HSE06 on r²SCAN geometries run on amorphous InGaZnO4 of low density (4.75 g/cm³), 24 Ga atoms, defect-free, quenched sample 4 (remark: such values missed their lab check; a learned potential made the glass) finished: mean size of the quadrupole coupling C_Q of ⁷¹Ga (over all) = 19.5 MHz, mean size of the quadrupole coupling C_Q of ⁷¹Ga (over the 22 bonded to 4 O) = 20.0 MHz
HSE06 on r²SCAN geometries run on non-crystalline In–Ga–Zn oxide with [In]:[Ga]:[Zn] = 2:3:1, 36 Ga atoms, pristine, quenched model 1 (remark: such values missed their lab check; a learned potential made the glass) finished: mean size of the quadrupole coupling C_Q of ⁷¹Ga (over all) = 16.7 MHz, mean size of the quadrupole coupling C_Q of ⁷¹Ga (over the 27 bonded to 4 O) = 17.0 MHz, mean size of the quadrupole coupling C_Q of ⁷¹Ga (over the 9 bonded to 5 O) = 15.9 MHz
HSE06 on r²SCAN geometries run on non-crystalline In–Ga–Zn oxide with [In]:[Ga]:[Zn] = 1:1:2, 18 Ga atoms, pristine, quenched model 4 (remark: such values missed their lab check; a learned potential made the glass) finished: mean size of the quadrupole coupling C_Q of ⁷¹Ga (over all) = 15.8 MHz, mean size of the quadrupole coupling C_Q of ⁷¹Ga (over the 15 bonded to 4 O) = 15.7 MHz, mean size of the quadrupole coupling C_Q of ⁷¹Ga (over the 3 bonded to 5 O) = 16.3 MHz
r²SCAN with semicore states run on amorphous indium-gallium oxide (3:1 In:Ga), pristine structure (remark: such values missed their lab check; a learned potential made the glass) finished: mean size of the quadrupole coupling C_Q of ⁷¹Ga (highest of 4 quenched samples) = 19.1 MHz, scatter (1σ) of the mean size of the quadrupole coupling C_Q of ⁷¹Ga (over 4 quenched samples) = 1.3 MHz
r²SCAN with semicore states run on non-crystalline In–Ga–Zn oxide with [In]:[Ga]:[Zn] = 2:1:1, 18 Ga atoms, pristine, quenched model 3 (remark: such values missed their lab check; a learned potential made the glass) finished: mean size of the quadrupole coupling C_Q of ⁷¹Ga (over all) = 16.6 MHz, mean size of the quadrupole coupling C_Q of ⁷¹Ga (over the 12 bonded to 4 O) = 17.4 MHz, mean size of the quadrupole coupling C_Q of ⁷¹Ga (over the 5 bonded to 5 O) = 16.0 MHz
r²SCAN with semicore states run on amorphous In-Ga-Zn oxide (In:Ga:Zn = 4:2:3), 16 Ga atoms, defect-free, quenched sample 5 (remark: such values missed their lab check; a learned potential made the glass) finished: mean size of the quadrupole coupling C_Q of ⁷¹Ga (over all) = 15.9 MHz, mean size of the quadrupole coupling C_Q of ⁷¹Ga (over the 13 bonded to 4 O) = 17.2 MHz, mean size of the quadrupole coupling C_Q of ⁷¹Ga (over the 3 bonded to 5 O) = 10.2 MHz
LAK on r²SCAN geometries run on non-crystalline In–Ga–Zn oxide with [In]:[Ga]:[Zn] = 2:1:2, 14 Ga atoms, pristine, quenched model 3 (remark: such values missed their lab check; a learned potential made the glass) finished: mean size of the quadrupole coupling C_Q of ⁷¹Ga (over all) = 16.0 MHz, mean size of the quadrupole coupling C_Q of ⁷¹Ga (over the 10 bonded to 4 O) = 17.7 MHz, mean size of the quadrupole coupling C_Q of ⁷¹Ga (over the 4 bonded to 5 O) = 11.6 MHz
LAK on r²SCAN geometries run on amorphous In-Ga-Zn oxide (In:Ga:Zn = 5:1:3), 8 Ga atoms, defect-free, quenched sample 3 (remark: such values missed their lab check; a learned potential made the glass) finished: mean size of the quadrupole coupling C_Q of ⁷¹Ga (over all) = 14.4 MHz, mean size of the quadrupole coupling C_Q of ⁷¹Ga (over the 4 bonded to 4 O) = 12.1 MHz, mean size of the quadrupole coupling C_Q of ⁷¹Ga (over the 4 bonded to 5 O) = 16.6 MHz